ZrMoS3Te (space group No. 156), neutral Mo_Zr (site 2 of 2), supercell size: 36 atoms, reference: pure elements by PBE+D3(BJ) => E_f 2.05 eV